DFT results

When the (110) facet of stishovite (silicon dioxide) (11.8 Å slab) is calculated with non-SCC DFTB (tight binding), the surface formation energy is 0.7 J/m^2. As measured, SiO2 (amorphous) has a mean surface energy of 0.27 J/m² (surface enthalpy).
When ordered GaAs$_{0.4}$Sb$_{0.6}$(11$\bar{2}$0) surface (R3m, No. 160) (4.2 Å slab) is calculated with DFT (PBEsol), the surface formation energy is 0.5 J/m^2.